Within r²SCAN, the (100) tetragonal Ag1 Cd1 Pd2 surface in I4/mmm, no. 139 is found to have a work function of 4.54 eV.
trigonal F4 Tb1 Tl1 in P3m1, no. 156 was studied in r²SCAN (remark: 4f levels left out), where its calculated electronic band gap equals 4.42 eV.